DFT results

## Co2MnNiB2 [Fmm2], +2.25% shear strain between [001] and [100]
r2SCAN meta-GGA results
remark: without LO-TO splitting
highest zone-center phonon frequency: 576 cm-1

## VRh<sub>7</sub> [Fm-3m, no. 225]
r2SCAN meta-GGA results
formation energy: -0.2 eV/atom

## CoPtCu<sub>10</sub> [C2/m, no. 12], at 6 GPa
r2SCAN meta-GGA results
net magnetic moment: 0.1 μB/atom

## ZrNb<sub>2</sub>WP<sub>4</sub> [Pmm2, no. 25]
OFR2 results
density of states within about 0.2 eV of the Fermi level: 0.381 states/eV per atom

## NaBiHf<sub>2</sub>O<sub>6</sub> [Imm2, no. 44], uniaxially strained by +2% along [001], zero transverse strain
evGW0@PBEsol results
calculated band gap: 4.5 eV

## SnCd<sub>4</sub>Se<sub>5</sub> [I-4, no. 82]
SG4 results
calculated smallest direct gap: 1.462 eV

## MgAgCl3 [R-3]
DFT-LDA results
shear modulus (Hill average): 9.55 GPa
Young's modulus (Hill average): 26.98 GPa
elastic constant C11: 80.74 GPa
elastic constant C12: 50.16 GPa
elastic constant C13: 40.66 GPa

## ScIn [P4/mmm, no. 123]
PET-MAD-S 1.6 (machine-learned potential) results
volume: 22 Å³/atom

## BaBr<sub>3</sub> [P-1, no. 2]
r²SCAN+SOC results
volume: 41 Å³/atom

## MgHg2Sn2Se5 [R3m]
PET-OMat-S (machine-learned potential) results
lowest optical phonon at the zone centre (negative if imaginary): -37.94 cm⁻¹

## BaPdBiO6 [P312, no. 149], lattice fixed to that of BaPdSbO6
DFT (PBEsol) results
remark: without LO-TO splitting
highest zone-center phonon frequency: 610 cm-1

## LiTaF6 [Fm-3m]
r²SCAN+D3(BJ)-ATM results
lowest optical phonon at the zone centre (negative if imaginary): -40.59 cm⁻¹
mean electronic relative permittivity: 1.997
long-wavelength refractive index (mean over directions): 1.413
birefringence (extraordinary less ordinary index): 0.000

## CaZrN<sub>2</sub> [P4/nmm, no. 129]
PET-MAD-S 1.6 (machine-learned potential) results
formation energy: -1.6 eV/atom

## Ag2CdSiSe4 [I-42m], +1% uniaxial strain along [001], other dimensions held
DFT (PBEsol) results
energy relative to the unstrained cell: 0.555 meV/atom
uniaxial stress, positive in tension: 0.711 GPa

## Hf2Nb2CN3 [Cmmm]
PBEsol+DMFT results
largest lasting moment of a d shell in the paramagnet: 0.116 μB
largest instantaneous moment of a d shell: 1.616 μB
mass enhancement of the quasiparticles: 1.079

## CuBS2 [P21]
PET-OMAD-S (machine-learned potential) results
volume: 15 Å³/atom